Simulation summary

clean InP (111)A substrate with the (2×2) surface structure, neutral As atom on P's site, 1.80 nm² simulation cell / r²SCAN+rVV10 / mean length of the As atom's bonds to the host (in the second atomic layer (a fourfold site)): 2.67 Å / mean length of the As atom's bonds to the host (in the second atomic layer (a threefold site)): 2.62 Å / fourth-layer mean As–host bond length: 2.64 Å / mean bond length ⟨d(As–host)⟩ for As at a site in the 6th atomic layer: 2.62 Å